Formula; Space group; Method; Result
Ca2Pd6Sn; C2/m; r2SCAN; single-crystal elastic constant C46 -4.3 GPa
LaNi3Ga4; P4/mmm; r2SCAN; "unscreened Drude plasma energy 5.37 eV; lowest of the three principal unscreened plasma energies 3.79 eV; lowest plasmon excitation energy 14.02 eV; plasmonic quality factor −ε1/ε2 at 633 nm 0.46; solar absorptivity of the opaque material 34 %; daylight transmittance of a 10 nm film 29 %"
monoclinic C10H20O2; P2_1; HSE06; "theoretical lowest direct bandgap 7.22 eV; theoretical Eg (with SOC) 7.22 eV"
monoclinic Cs2Li2ThSe4; C2/m; r2SCAN + SOC; "VB spin splitting 0.00 meV; spin-splitting parameter α of the valence band 0.00 eV Å; conduction-electron spin splitting 0.00 meV; conduction-band spin-splitting constant α 0.00 eV Å"
orthorhombic LiAuS; Fddd; r2SCAN; bulk elastic modulus 43 GPa
tetragonal AgAuIn; P4/nmm; r2SCAN; V/N 19.4 A^3/atom
gamma-brass Ir2Zn11; -; r2SCAN; "Ir-5d N(EF) per eV per Ir atom 0.49; Zn-3d N(EF) per eV per Zn atom 0.008"
La4Bi2SbSe; P2/m; r2SCAN+rVV10; ⟨ε2^inter⟩ (800–2500 nm) 2.1